formula, case, method, result
the transition state of the gas-phase ligand exchange SnCl2 + SiH2Cl2 → SnHCl + SiHCl3, singlet path, ωB97X-D3(BJ), bond-breaking Sn···Cl distance 2.57 angstrom; Mayer bond order of the scissile tin–chlorine bond 0.52; bond-breaking Si···H distance 1.61 angstrom; Mayer bond order of the scissile silicon–hydrogen bond 0.56; forming Sn–H bond length 1.93 angstrom; MBO of the forming Sn–H bond 0.37
the product complex of the gas-phase ligand exchange Sn(C2H5)Cl3 + Zn(C2H5)2 → Sn(C2H5)2Cl2 + Zn(C2H5)Cl, singlet, ωB97X-D3(BJ), Sn-Cl internuclear distance for the bond broken in going from reactants to products 2.99 angstrom; Mayer bond order of the Sn–Cl bond broken in the reaction 0.22; Zn-C internuclear distance for the bond broken in going from reactants to products 3.93 angstrom; Mayer bond order of the Zn–C bond broken in the reaction 0.00; r_Sn–C (bond formed during the reaction) 2.12 angstrom; Mayer bond order for the tin–carbon bond established in the course of the reaction 1.04